Relaxed structures from a DFT study of interstitial H near the interface of GeO2 on Ge(110)

They can include metastable forms and reference structures, such as a clean host or a free molecule. Learned potentials proposed many of the starting structures, and made any amorphous part.

A periodic cell (Ge127H5O71, charge -1), relaxed in r2SCAN:
203
Lattice="11.3532 0 0 0 12.0419 0 -0.2367 0.3268 27.2834" pbc="T T T"
Ge 8.418 6.082 0.587
Ge 2.764 2.134 0.691
Ge 7.233 3.942 0.838
Ge 2.607 6.134 0.764
Ge 2.631 10.086 0.77
Ge 8.404 10.101 0.806
Ge 7.094 0.102 0.917
Ge 1.336 0.155 0.873
Ge 1.275 4.067 0.943
Ge 8.654 1.935 0.98
Ge 1.192 8.12 1.004
Ge 7.071 8.085 1.049
Ge 4.249 2.125 2.701
Ge 4.22 6.106 2.718
H 8.51 7.808 2.681
Ge 5.571 0.064 2.818
Ge 5.717 4.108 2.8
Ge 9.578 6.494 2.753
Ge 4.135 10.097 2.795
Ge 9.838 10.184 2.826
Ge -0.023 0.095 2.918
Ge 10.038 2.161 2.949
Ge 11.209 4.317 2.937
Ge 5.601 8.12 2.972
Ge 11.276 8.215 3.033
Ge 7.017 0.08 4.824
Ge 2.819 2.117 4.755
Ge 8.467 2.081 4.834
Ge 1.381 4.1 4.835
Ge 2.828 6.075 4.795
Ge 8.437 10.124 4.84
Ge 1.418 0.084 4.878
Ge 7.04 4.085 4.869
Ge 8.428 6.099 4.896
Ge 1.415 8.094 4.937
Ge 2.804 10.114 4.862
Ge 7.017 8.11 4.968
Ge 5.628 0.095 6.843
Ge 4.2 2.09 6.808
Ge 9.89 2.094 6.843
Ge 4.225 6.107 6.837
Ge 9.887 10.117 6.83
Ge -0.042 0.088 6.858
Ge -0.021 4.093 6.859
Ge 5.628 4.09 6.867
Ge 9.894 6.083 6.874
Ge -0.052 8.099 6.895
Ge 4.217 10.123 6.869
Ge 5.624 8.12 6.966
Ge 2.772 2.091 8.818
Ge 2.796 6.107 8.843
Ge 7.077 12.129 8.818
Ge 8.491 2.098 8.852
Ge 1.368 4.111 8.881
Ge 7.067 4.097 8.861
Ge 8.493 6.103 8.908
Ge 1.362 8.097 8.891
Ge 2.771 10.117 8.851
Ge 8.483 10.109 8.853
Ge 1.353 12.125 8.875
Ge 7.064 8.099 8.96
Ge 4.212 2.088 10.801
Ge 5.624 4.096 10.838
Ge 4.239 10.101 10.814
Ge 5.632 12.121 10.786
Ge 9.911 2.127 10.855
Ge -0.036 4.132 10.904
Ge 4.209 6.095 10.864
Ge -0.023 8.109 10.918
Ge 9.897 10.095 10.857
Ge -0.061 12.123 10.886
Ge 9.858 6.119 10.97
Ge 5.641 8.098 10.984
Ge 7.155 12.128 12.691
Ge 2.788 2.068 12.797
Ge 8.46 2.131 12.816
Ge 2.916 10.143 12.847
Ge 1.417 12.08 12.844
Ge 1.367 4.078 12.921
Ge 6.941 4.096 12.897
Ge 2.808 6.097 12.889
Ge 1.461 8.138 12.889
Ge 8.488 10.073 12.855
Ge 8.374 6.107 12.988
Ge 6.979 8.142 13.092
Ge 5.867 0.256 14.701
Ge 9.864 1.945 14.808
Ge 4.191 2.026 14.793
Ge -0.028 8.069 14.828
Ge 9.893 10.035 14.842
Ge -0.053 12.006 14.795
Ge 11.197 4.009 14.88
Ge 5.449 4.132 14.895
Ge 9.902 6.083 14.924
Ge 4.366 10.367 14.852
Ge 4.147 6.232 14.964
Ge 5.52 8.249 15.206
O 7.031 0.361 16.093
O 3.078 1.625 16.136
O 6.76 3.961 16.1
H 9.006 10.023 16.087
O 3.127 10.682 16.079
O 2.994 6.195 16.328
O 0.843 4.071 16.362
O 0.808 8.136 16.407
O 0.766 11.94 16.378
O 9.093 6.371 16.502
Ge 8.472 1.233 16.678
Ge 2.46 12.146 16.748
O 6.138 8.151 16.892
H 6.346 11.433 17.215
Ge 2.036 7.29 17.288
O 5.632 10.895 17.621
O 11.14 1.92 17.769
Ge 6.919 3.702 17.818
O 9.222 12.064 17.757
O 8.023 2.373 17.942
Ge 0.247 3.58 17.929
O 2.969 8.535 18.069
Ge 9.148 5.826 18.159
Ge 6.112 9.339 18.21
O 10.257 4.534 18.476
O 7.564 5.154 18.533
O 2.738 12.254 18.459
O 5.435 3.196 18.588
O 1.302 6.331 18.551
Ge 10.418 0.721 18.832
O 7.734 9.291 18.872
O 1.545 3.601 19.08
O 9.488 7.124 19.287
O 0.141 11.515 19.404
O 3.834 5.285 19.452
Ge 2.092 5.168 19.603
O 5.098 9.091 19.613
Ge 3.386 8.872 19.734
Ge 1.828 11.699 19.838
Ge 4.798 3.945 20.032
Ge 8.263 8.12 20.05
O 9.893 1.663 20.192
O 2.443 10.174 20.401
O 6.917 7.089 20.451
O 3.162 7.598 20.892
O 3.668 3.049 20.991
O 6.162 4.358 21.027
O 1.954 0.812 21.133
O 1.508 5.416 21.222
O 7.543 0.665 21.314
O 8.777 8.945 21.509
O 4.693 0.479 21.638
Ge 9 1.561 21.667
Ge 6.679 5.887 21.669
Ge 3.349 1.569 21.85
Ge 1.986 6.913 21.974
O 8.63 3.185 22.11
O 0.574 7.917 22.165
O 6.286 10.364 22.23
Ge 6.246 12.117 22.325
O 5.338 6.498 22.616
O 8.089 5.717 22.696
Ge 7.719 9.518 22.804
O 10.032 0.967 22.937
O 0.022 10.534 23.008
O 2.867 1.871 23.498
Ge 8.616 4.236 23.489
O 2.694 6.477 23.508
Ge 0.256 8.911 23.561
O 8.55 10.751 23.688
Ge 10.118 11.494 23.766
O 6.41 0.773 23.921
O 7.221 8.247 23.87
Ge 5.728 7.359 24.075
O 10.205 4.479 24.16
O 4.555 3.882 24.326
O 10.143 8.385 24.394
O 4.43 8.428 24.579
O 7.43 3.749 24.682
O 1.574 8.732 24.726
Ge 3.055 3.074 24.76
O 1.754 4.253 24.795
Ge 2.041 7.038 25.018
H 4.009 12.317 24.977
O 0.2 2.139 25.182
Ge 0.077 3.897 25.269
Ge 5.918 4.442 25.256
O 6.077 6.181 25.306
Ge 5.473 12.212 25.3
O 0.431 6.36 25.416
O 10.511 11.635 25.446
O 5.988 10.537 25.555
Ge 10.424 7.421 25.838
Ge 4.75 9.391 26.027
O 3.229 2.284 26.314
O 9.032 6.488 26.277
Ge 10.86 1.05 26.385
O 3.078 6.713 26.376
O 3.373 10.338 26.547
O 5.959 0.999 26.75
O 9.326 1.834 26.774
H 9.03 10.418 26.835
O 5.684 4.004 26.918
O 11.101 4.254 26.96
O 5.358 8.35 27.25
O 10.89 8.459 27.164

A periodic cell (Ge127H5O71, charge -1), relaxed in r2SCAN:
203
Lattice="11.3532 0 0 0 12.0419 0 -0.2367 0.3268 27.2834" pbc="T T T"
Ge 2.774 2.106 0.74
Ge 8.426 6.237 0.692
Ge 2.61 6.198 0.798
Ge 2.604 10.102 0.79
Ge 8.539 10.083 0.811
Ge 7.154 0.055 0.917
Ge 1.287 0.16 0.859
Ge 8.626 1.971 0.944
Ge 7.283 4.048 0.894
Ge 1.348 4.085 0.927
Ge 1.142 8.149 1.054
H 6.813 8.098 2.004
Ge 4.273 2.108 2.727
Ge 4.25 6.107 2.722
Ge 5.619 0.07 2.808
Ge 5.722 4.096 2.814
Ge 9.808 6.114 2.804
Ge 4.171 10.119 2.775
Ge 11.323 0.047 2.943
Ge 9.993 2.099 2.941
Ge 9.788 10.147 2.916
Ge 11.315 4.157 2.95
Ge 5.609 8.133 2.955
Ge 11.184 8.136 3.067
Ge 7.016 0.091 4.845
Ge 2.827 2.11 4.769
Ge 2.846 6.114 4.799
Ge 2.818 10.108 4.841
Ge 1.43 0.08 4.889
Ge 8.457 2.099 4.857
Ge 1.418 4.123 4.896
Ge 7.039 4.112 4.882
Ge 8.441 6.126 4.862
Ge 1.394 8.105 4.927
Ge 8.417 10.127 4.921
Ge 6.991 8.117 4.981
Ge 4.204 2.107 6.822
Ge -0.038 0.091 6.867
Ge 5.62 0.103 6.852
Ge 9.896 2.1 6.851
Ge -0.038 4.116 6.879
Ge 5.633 4.106 6.881
Ge 4.223 6.115 6.857
Ge 9.882 6.114 6.87
Ge -0.041 8.111 6.911
Ge 4.221 10.118 6.862
Ge 9.889 10.12 6.878
Ge 5.633 8.116 6.995
Ge 2.767 2.104 8.826
Ge 7.072 12.137 8.828
Ge 8.492 2.104 8.858
Ge 1.361 4.123 8.895
Ge 7.069 4.107 8.874
Ge 2.793 6.115 8.862
Ge 8.494 6.114 8.915
Ge 1.365 8.107 8.91
Ge 2.777 10.123 8.851
Ge 8.482 10.12 8.89
Ge 1.356 12.131 8.884
Ge 7.067 8.107 8.986
Ge 4.209 2.096 10.809
Ge 5.623 4.102 10.848
Ge 4.239 10.11 10.818
Ge 5.631 12.131 10.798
Ge 9.908 2.13 10.863
Ge -0.043 4.136 10.913
Ge 4.208 6.1 10.881
Ge -0.026 8.119 10.933
Ge 9.894 10.104 10.887
Ge -0.059 12.13 10.898
Ge 9.859 6.125 10.976
Ge 5.636 8.105 11
Ge 7.15 12.137 12.707
Ge 2.787 2.074 12.807
Ge 8.459 2.137 12.826
Ge 1.362 4.079 12.925
Ge 6.936 4.102 12.906
Ge 2.797 6.098 12.9
Ge 1.462 8.147 12.9
Ge 8.483 10.083 12.881
Ge 2.917 10.151 12.851
Ge 1.416 12.086 12.857
Ge 8.368 6.114 12.989
Ge 6.977 8.149 13.102
Ge 5.864 0.263 14.718
Ge 4.188 2.033 14.805
Ge 9.862 1.951 14.818
Ge -0.032 8.075 14.834
Ge -0.058 12.01 14.809
Ge 11.193 4.017 14.879
Ge 5.444 4.14 14.905
Ge 9.9 6.09 14.917
Ge 9.889 10.04 14.863
Ge 4.366 10.373 14.857
Ge 4.134 6.237 14.973
Ge 5.506 8.247 15.201
O 7.025 0.362 16.112
O 3.062 1.626 16.136
O 6.765 3.971 16.096
H 9.011 10.027 16.116
O 3.11 10.683 16.067
O 0.85 4.096 16.352
O 3.007 6.228 16.358
O 0.784 8.126 16.422
O 0.758 11.937 16.393
O 9.094 6.38 16.496
Ge 8.466 1.241 16.685
Ge 2.455 12.144 16.754
O 6.088 8.121 16.896
H 6.328 11.414 17.231
Ge 2.025 7.309 17.311
O 5.601 10.867 17.599
O 11.158 1.938 17.753
Ge 6.92 3.715 17.816
O 9.232 12.08 17.761
O 8.02 2.384 17.947
Ge 0.266 3.598 17.921
O 2.906 8.583 18.104
Ge 9.158 5.833 18.153
Ge 6.077 9.315 18.208
O 10.271 4.544 18.469
O 7.572 5.167 18.526
O 2.75 12.251 18.461
O 5.425 3.215 18.57
O 1.31 6.334 18.572
Ge 10.435 0.744 18.822
O 7.71 9.272 18.836
O 1.577 3.607 19.057
O 9.492 7.134 19.279
O 0.152 11.536 19.404
O 3.861 5.319 19.455
Ge 2.121 5.167 19.606
O 5.075 9.066 19.618
Ge 3.359 8.89 19.765
Ge 1.835 11.727 19.85
Ge 4.82 3.969 20.028
Ge 8.263 8.131 20.033
O 9.91 1.703 20.169
O 2.46 10.218 20.445
O 6.923 7.105 20.475
O 3.126 7.623 20.929
O 3.669 3.115 21.003
O 6.227 4.341 20.981
O 1.938 0.872 21.119
O 1.537 5.38 21.229
O 7.515 0.787 21.276
O 8.774 9.016 21.456
O 4.671 0.545 21.605
Ge 9.017 1.595 21.643
Ge 6.699 5.873 21.666
Ge 3.33 1.628 21.846
Ge 1.968 6.882 21.996
O 8.743 3.221 22.134
O 6.283 10.461 22.114
O 0.515 7.823 22.182
Ge 6.231 12.205 22.281
O 5.284 6.375 22.579
O 8.107 5.728 22.697
Ge 7.66 9.563 22.718
O 10.016 0.89 22.875
O -0.081 10.425 22.997
O 2.858 1.905 23.5
Ge 8.671 4.273 23.507
O 2.691 6.452 23.526
O 7.09 8.212 23.623
Ge 0.172 8.815 23.575
O 8.496 10.688 23.74
Ge 10.064 11.445 23.748
O 6.397 0.838 23.887
Ge 5.633 7.33 23.991
O 10.251 4.564 24.19
O 4.613 3.834 24.37
O 10.104 8.214 24.434
O 4.33 8.356 24.569
O 7.481 3.778 24.694
O 1.537 8.724 24.695
Ge 3.091 3.07 24.792
O 1.805 4.253 24.828
H 3.976 0.455 24.993
Ge 2.094 7.073 25.039
O 0.175 2.157 25.121
Ge 5.436 12.267 25.249
Ge 0.118 3.915 25.272
Ge 5.968 4.46 25.275
O 6.066 6.208 25.255
O 5.79 10.545 25.27
O 10.518 11.662 25.401
O 0.533 6.33 25.507
Ge 10.473 7.322 25.911
Ge 4.641 9.414 25.967
Ge 10.834 1.083 26.339
O 3.234 2.296 26.36
O 3.117 6.817 26.433
O 9.296 6.227 26.538
O 3.252 10.312 26.511
O 5.984 0.908 26.749
O 9.316 1.892 26.742
Ge 7.304 8.551 26.779
O 5.754 4.074 26.948
O -0.176 4.161 26.987
O 10.921 8.503 27.129
H 9.439 10.935 27.212
O 5.483 8.637 27.269

A periodic cell (Ge127H5O71, charge -1), relaxed in r2SCAN:
203
Lattice="11.3532 0 0 0 12.0419 0 -0.2367 0.3268 27.2834" pbc="T T T"
Ge 2.752 2.128 0.688
Ge 8.453 6.124 0.736
Ge 8.426 10.1 0.694
Ge 2.61 6.148 0.762
Ge 2.658 10.075 0.815
Ge 1.347 0.14 0.86
Ge 7.076 0.092 0.904
Ge 7.247 3.973 0.887
Ge 1.29 4.077 0.884
Ge 8.636 1.933 0.957
Ge 1.2 8.125 1.035
Ge 7.051 8.117 1.027
Ge 4.223 2.138 2.69
Ge 4.214 6.093 2.707
Ge 9.884 10.141 2.71
Ge 5.559 0.102 2.819
Ge 5.703 4.101 2.82
Ge 9.865 6.112 2.819
Ge 4.171 10.103 2.816
Ge 0.013 0.056 2.92
Ge 11.325 4.127 2.947
Ge 9.989 2.082 2.953
Ge 5.608 8.09 2.979
Ge 11.247 8.133 3.045
H 7.08 10.104 3.057
Ge 8.085 10.135 4.345
Ge 6.966 0.182 4.842
Ge 2.813 2.101 4.759
Ge 2.833 6.1 4.794
Ge 1.413 0.071 4.916
Ge 8.475 2.109 4.886
Ge 1.411 4.11 4.909
Ge 7.049 4.106 4.876
Ge 8.476 6.09 4.874
Ge 2.804 10.101 4.856
Ge 7.011 8.039 4.979
Ge 1.388 8.095 4.965
Ge 9.757 10.113 6.618
Ge 4.201 2.105 6.815
Ge 4.224 6.109 6.849
Ge 5.626 0.107 6.871
Ge 9.925 2.076 6.868
Ge -0.033 4.102 6.896
Ge 5.638 4.102 6.876
Ge 9.925 6.119 6.882
Ge 11.276 8.175 6.923
Ge 4.232 10.115 6.859
Ge 11.279 12.058 6.879
Ge 5.642 8.104 6.991
Ge 2.775 2.096 8.827
Ge 2.787 10.115 8.849
Ge 8.545 10.109 8.79
Ge 7.099 12.107 8.83
Ge 8.495 2.092 8.855
Ge 1.379 4.118 8.9
Ge 7.081 4.1 8.867
Ge 2.801 6.114 8.859
Ge 8.498 6.111 8.902
Ge 1.37 8.101 8.891
Ge 1.364 12.125 8.864
Ge 7.094 8.123 8.975
Ge 4.229 2.09 10.802
Ge 5.638 4.098 10.844
Ge 4.251 10.104 10.815
Ge 9.893 10.099 10.841
Ge 5.647 12.12 10.791
Ge 9.922 2.124 10.854
Ge -0.034 4.135 10.913
Ge 4.226 6.099 10.871
Ge -0.015 8.121 10.917
Ge -0.05 12.118 10.879
Ge 9.869 6.127 10.964
Ge 5.655 8.104 10.987
Ge 7.167 12.13 12.696
Ge 2.797 2.07 12.795
Ge 8.473 2.132 12.817
Ge 2.92 10.146 12.844
Ge 1.423 12.084 12.841
Ge 1.378 4.08 12.923
Ge 6.957 4.1 12.898
Ge 2.818 6.101 12.892
Ge 1.468 8.141 12.888
Ge 8.504 10.079 12.855
Ge 8.384 6.115 12.983
Ge 6.991 8.152 13.095
Ge 5.875 0.258 14.701
Ge 9.874 1.946 14.809
Ge 4.202 2.031 14.791
Ge -0.02 8.073 14.826
Ge 9.903 10.039 14.846
Ge 4.37 10.373 14.847
Ge -0.042 12.008 14.798
Ge 11.205 4.012 14.879
Ge 5.461 4.137 14.893
Ge 9.911 6.087 14.918
Ge 4.158 6.238 14.967
Ge 5.528 8.259 15.206
O 7.033 0.358 16.099
O 3.091 1.632 16.138
O 6.771 3.963 16.098
H 9.02 10.023 16.096
O 3.142 10.689 16.087
O 3.013 6.205 16.34
O 0.851 4.079 16.362
O 0.812 8.135 16.407
O 0.778 11.946 16.381
O 9.097 6.368 16.497
Ge 8.476 1.233 16.675
Ge 2.472 12.154 16.75
O 6.14 8.17 16.895
H 6.339 11.447 17.23
Ge 2.042 7.296 17.29
O 5.631 10.916 17.657
O 11.148 1.926 17.769
Ge 6.927 3.702 17.815
O 9.23 12.065 17.754
O 8.026 2.371 17.944
Ge 0.255 3.585 17.926
O 2.957 8.55 18.078
Ge 9.156 5.827 18.154
Ge 6.109 9.351 18.219
O 2.742 0.225 18.463
O 10.268 4.539 18.48
O 7.574 5.152 18.535
O 5.437 3.202 18.582
O 1.308 6.335 18.553
Ge 10.425 0.724 18.826
O 7.732 9.301 18.878
O 1.557 3.603 19.075
O 9.493 7.129 19.28
O 0.147 11.52 19.407
O 3.841 5.296 19.458
Ge 2.099 5.17 19.601
O 5.096 9.08 19.619
Ge 3.381 8.879 19.741
Ge 1.832 11.711 19.841
Ge 4.802 3.949 20.026
Ge 8.268 8.124 20.044
O 9.894 1.663 20.186
O 6.923 7.09 20.446
O 2.454 10.191 20.413
O 3.142 7.61 20.903
O 3.671 3.061 20.991
O 6.169 4.355 21.024
O 1.948 0.826 21.138
O 1.51 5.408 21.22
O 7.534 0.684 21.316
O 8.779 8.948 21.507
O 4.683 0.487 21.635
Ge 9.001 1.566 21.659
Ge 6.679 5.888 21.66
Ge 3.345 1.583 21.85
Ge 1.97 6.908 21.976
O 8.648 3.194 22.103
O 0.541 7.887 22.176
O 6.282 10.373 22.216
Ge 6.236 12.126 22.318
O 5.332 6.5 22.599
O 8.082 5.721 22.7
Ge 7.713 9.528 22.79
O 10.03 0.966 22.93
O 0 10.514 22.994
O 2.875 1.893 23.502
Ge 8.615 4.24 23.483
O 2.677 6.469 23.511
Ge 0.231 8.895 23.564
O 8.541 10.757 23.687
Ge 10.112 11.491 23.753
O 6.386 0.772 23.92
O 7.212 8.259 23.856
Ge 5.729 7.358 24.056
O 10.198 4.501 24.167
O 4.562 3.901 24.351
O 10.128 8.375 24.42
O 4.425 8.417 24.569
O 7.436 3.739 24.679
O 1.568 8.735 24.711
Ge 3.059 3.093 24.766
O 1.748 4.263 24.815
Ge 2.034 7.044 25.02
H 3.984 12.3 24.984
O 0.199 2.142 25.179
Ge 0.065 3.897 25.265
Ge 5.939 4.453 25.266
O 6.108 6.188 25.283
Ge 5.452 12.208 25.298
O 10.523 11.633 25.43
O 0.429 6.375 25.454
O 5.975 10.535 25.558
Ge 10.432 7.447 25.885
Ge 4.752 9.371 26.018
O 3.238 2.309 26.322
Ge 10.864 1.041 26.376
O 9.062 6.531 26.418
O 3.08 6.721 26.374
O 3.375 10.285 26.576
H 8.921 10.367 26.642
O 5.949 1.008 26.736
O 9.33 1.823 26.768
O 5.723 4.056 26.94
O 11.077 4.253 26.956
O 5.411 8.29 27.192
O 10.936 8.533 27.156

A periodic cell (Ge127H5O71, charge -1), relaxed in r2SCAN:
203
Lattice="11.3532 0 0 0 12.0419 0 -0.2367 0.3268 27.2834" pbc="T T T"
Ge 8.334 10.09 0.649
Ge 2.781 2.119 0.683
Ge 1.373 0.131 0.842
Ge 7.053 0.113 0.844
Ge 8.491 6.118 0.772
Ge 2.603 6.199 0.781
Ge 2.644 10.039 0.82
Ge 8.642 1.935 0.932
Ge 7.265 3.98 0.871
Ge 1.333 4.092 0.892
Ge 7.045 8.084 1.019
Ge 1.136 8.134 1.129
Ge 4.258 2.11 2.701
Ge 4.239 6.095 2.715
Ge 5.603 0.065 2.82
Ge 5.723 4.092 2.809
Ge 9.934 6.173 2.824
Ge 4.169 10.106 2.814
Ge 9.494 10.574 2.758
H 8.562 11.926 2.803
Ge 0.036 0.097 2.89
Ge 10.011 2.115 2.929
Ge -0.023 4.157 2.926
Ge 5.626 8.113 2.982
Ge 11.09 8.337 3.084
Ge 2.821 2.092 4.753
Ge 8.466 2.068 4.843
Ge 2.853 6.091 4.799
Ge 8.476 6.075 4.825
Ge 7 0.076 4.852
Ge 1.42 4.107 4.882
Ge 7.055 4.08 4.87
Ge 1.383 8.062 4.865
Ge 2.81 10.063 4.862
Ge 8.397 10.1 4.893
Ge 1.437 12.087 4.876
Ge 7.04 8.065 4.971
Ge 4.194 2.093 6.815
Ge 9.899 2.08 6.84
Ge 9.905 10.079 6.832
Ge -0.042 12.108 6.846
Ge 5.607 0.093 6.852
Ge -0.032 4.092 6.869
Ge 5.643 4.079 6.873
Ge 4.231 6.081 6.851
Ge 9.896 6.092 6.854
Ge -0.012 8.08 6.879
Ge 4.229 10.095 6.863
Ge 5.638 8.082 6.969
Ge 2.761 2.084 8.818
Ge 2.784 10.094 8.846
Ge 8.489 10.095 8.85
Ge 7.075 12.115 8.816
Ge 8.499 2.078 8.851
Ge 1.362 4.104 8.89
Ge 7.078 4.08 8.863
Ge 2.801 6.09 8.854
Ge 8.499 6.089 8.896
Ge 1.369 8.08 8.893
Ge 1.36 12.103 8.861
Ge 7.073 8.083 8.963
Ge 4.213 2.074 10.796
Ge 5.629 4.08 10.836
Ge 4.243 10.089 10.813
Ge 5.638 12.108 10.789
Ge 9.917 2.109 10.853
Ge -0.039 4.119 10.909
Ge 4.215 6.08 10.871
Ge -0.022 8.098 10.915
Ge 9.897 10.084 10.857
Ge -0.052 12.106 10.879
Ge 9.86 6.107 10.962
Ge 5.644 8.086 10.984
Ge 7.156 12.116 12.696
Ge 2.791 2.055 12.795
Ge 8.463 2.118 12.814
Ge 2.918 10.13 12.845
Ge 1.42 12.067 12.841
Ge 1.369 4.064 12.921
Ge 6.943 4.083 12.893
Ge 2.808 6.083 12.893
Ge 1.463 8.126 12.885
Ge 8.489 10.063 12.857
Ge 8.373 6.097 12.979
Ge 6.98 8.133 13.092
Ge 5.867 0.244 14.705
Ge 9.863 1.934 14.809
Ge 4.194 2.017 14.792
Ge -0.028 8.057 14.82
Ge 9.895 10.024 14.842
Ge -0.054 11.996 14.794
Ge 11.197 3.997 14.878
Ge 5.451 4.124 14.892
Ge 9.903 6.072 14.912
Ge 4.364 10.357 14.852
Ge 4.145 6.223 14.97
Ge 5.518 8.239 15.206
O 7.025 0.346 16.102
O 3.078 1.617 16.133
O 6.767 3.954 16.091
H 9.01 10.011 16.089
O 3.119 10.675 16.073
O 3.005 6.198 16.345
O 0.843 4.069 16.359
O 0.8 8.12 16.402
O 0.763 11.937 16.378
O 9.091 6.362 16.489
Ge 8.466 1.224 16.678
Ge 2.458 12.14 16.747
O 6.122 8.139 16.896
H 6.326 11.422 17.228
Ge 2.03 7.29 17.294
O 5.609 10.883 17.628
O 11.142 1.92 17.772
Ge 6.921 3.7 17.81
O 9.223 12.059 17.757
O 8.016 2.365 17.942
Ge 0.251 3.58 17.928
Ge 9.151 5.825 18.149
O 2.935 8.552 18.08
Ge 6.092 9.326 18.215
O 10.258 4.533 18.472
O 7.568 5.151 18.525
O 2.735 12.251 18.458
O 5.427 3.207 18.572
O 1.297 6.329 18.555
Ge 10.417 0.719 18.829
O 7.719 9.291 18.866
O 1.551 3.602 19.077
O 9.491 7.131 19.269
O 0.14 11.514 19.406
O 3.833 5.3 19.455
Ge 2.092 5.169 19.608
O 5.082 9.062 19.617
Ge 3.366 8.874 19.744
Ge 1.825 11.707 19.841
Ge 4.798 3.954 20.02
Ge 8.266 8.123 20.037
O 9.883 1.657 20.188
O 6.928 7.082 20.441
O 2.45 10.192 20.419
O 3.117 7.603 20.9
O 3.663 3.067 20.981
O 6.171 4.351 21.012
O 1.938 0.833 21.128
O 1.501 5.402 21.227
O 7.518 0.703 21.329
O 8.773 8.959 21.493
O 4.673 0.49 21.613
Ge 8.993 1.573 21.664
Ge 6.68 5.882 21.656
Ge 3.338 1.588 21.84
Ge 1.951 6.906 21.985
O 8.662 3.207 22.101
O 0.516 7.88 22.175
O 6.271 10.378 22.198
Ge 6.217 12.129 22.318
O 5.325 6.495 22.583
O 8.078 5.721 22.703
Ge 7.702 9.534 22.776
O 10.018 0.971 22.936
O -0.026 10.514 22.98
O 2.877 1.899 23.492
Ge 8.618 4.243 23.49
O 2.666 6.483 23.518
Ge 0.211 8.899 23.558
O 8.521 10.764 23.68
O 7.203 8.26 23.834
Ge 10.096 11.492 23.753
O 6.335 0.758 23.928
Ge 5.724 7.354 24.041
O 10.196 4.503 24.183
O 4.562 3.913 24.339
O 10.117 8.386 24.432
O 4.421 8.409 24.562
O 7.434 3.733 24.675
O 1.562 8.759 24.688
Ge 3.06 3.103 24.753
O 1.749 4.271 24.797
H 3.921 12.226 24.936
Ge 2.027 7.075 25.026
O 0.214 2.139 25.167
Ge 0.076 3.894 25.266
Ge 5.939 4.455 25.261
O 6.117 6.189 25.266
Ge 5.383 12.179 25.289
O 10.508 11.633 25.43
O 0.429 6.394 25.457
O 5.95 10.521 25.571
Ge 10.435 7.465 25.901
Ge 4.74 9.339 26.028
O 3.24 2.316 26.305
Ge 10.879 1.041 26.367
O 9.066 6.546 26.436
O 3.068 6.775 26.387
O 3.36 10.247 26.582
O 5.822 1.003 26.73
O 9.354 1.847 26.75
H 8.958 10.324 26.684
O 5.723 4.074 26.938
O -0.234 4.249 26.962
O 5.393 8.251 27.201
O 10.947 8.554 27.16
